Within PBEsol on HSE06 geometries, the phosphorus–titanium complex (P$_{C}$–Ti$_{Si}$) in 4H-silicon carbide (4H polytype, charge 0, spin 1/2, on the quasi-cubic site of C and the quasi-cubic site of Si, about Cs symmetry, nucleus: P with 3 Si at 2.15 to 2.16 Å and 1 Ti at 2.36 Å, part of the defect, 2.36 Å from the atom with the most spin) (remark: not fully relaxed) is found to have a net unpaired spin inside the atomic Voronoi polyhedron of 0.029 electrons.

Ba on Hf's site next to W on Hf's site in monoclinic HfO2 (P21/c) (charge -1, spin 1/2, about C1 symmetry, nucleus: W with 6 O at 1.76 to 2.11 Å, part of the defect and with the most spin) was studied in DD-PBE0 on HSE06 geometries, where its net unpaired spin inside the atomic Voronoi polyhedron equals 0.760 electrons.